Computed values

r2SCAN predicts that Ni_In substitutional defect at a 90° Shockley partial with P core in InP (indium(III) phosphide) in F-43m, No. 216 (Burgers vector 1/6⟨112⟩, line along ⟨110⟩, glide plane (111), core structure: glide set, with the double-period reconstruction, one defect per 16.7 Å of line) has a shortest interatomic distance from Ni in the bulk crystal (charge state -1) of 2.32 Å, a Löwdin partial charge of Ni in the bulk for the -1 charge state of 0.86 e and a Hirshfeld magnetic moment of Ni in the bulk in charge state -1 of 1.29 μ_B. r2SCAN predicts that Ni_i at the As core of the vacancy-type Frank partial in GaAs (gallium(III) arsenide) in F-43m, No. 216 (b = 1/3⟨111⟩, line direction ⟨110⟩, stacking fault on (111), lowest-energy core structure found, one defect per 16.0 Å of dislocation line) has a shortest interatomic distance to Ni at the core in charge state +1 of 2.27 Å, a Löwdin Q(Ni), core site, charge state +1 of 0.63 e, a local magnetic moment of Ni at the dislocation core, charge state +1 (Hirshfeld partitioning) of 0.67 μ_B, a core-centre distance of the minimum-energy site, charge +1 of 0.6 Å and an excess Voronoi volume of its most stable site in the clean dislocation core, for charge state +1 of 9.3 %.